Computed values

At the HSE06+D3(BJ) level, AsP<sub>3</sub>O<sub>4</sub>F<sub>4</sub> (No. 1) (remark: doubtful: it includes the strain energy of another functional's geometry) shows an enthalpy of mixing ΔH<sub>mix</sub> from the Cc end members AsOF and POF of -4.158 meV/atom.
According to PET-OMat-S (machine-learned potential), ScZr2MgN (P4/mmm) (+0.8% biaxial strain in the (001) plane) (remark: without LO-TO splitting) has a highest Γ-point phonon frequency of 514 cm-1.
According to GGA-PBEsol, Ca<sub>2</sub>HgF<sub>6</sub> (No. 71) (biaxially strained by +1.2% in the (001) plane) has a strain energy E<sub>s</sub> of 1.523 meV/atom and an average in-plane normal stress (+ tensile, − compressive) of 1.468 GPa.
At the MACE-MPA-0+D3(BJ) (machine-learned potential) level, NaKH2 (R3m) (remark: without LO-TO splitting) shows a highest Γ-point phonon frequency of 931 cm-1.
According to WC, FeB-type zirconium monosilicide has a near-Fermi-level density of states (DOS, window half-width ≈ 0.2 eV) of 0.266 states/eV per atom.
According to vdW-DF-C09, SrPb2Bi (P4/mmm) has an average Fermi velocity of 6.303 10⁵ m/s.
At the r²SCAN level, Zr<sub>2</sub>TiPt<sub>3</sub>GeSi<sub>2</sub> (No. 44) (remark: doubtful) shows an electron effective mass m* of 0.79 m₀.
According to r2SCAN+D3(BJ), CdI2-type zirconium ditelluride (+1.5% uniaxial deformation along [1-100]) has a volume per atom of 31 Å³/atom.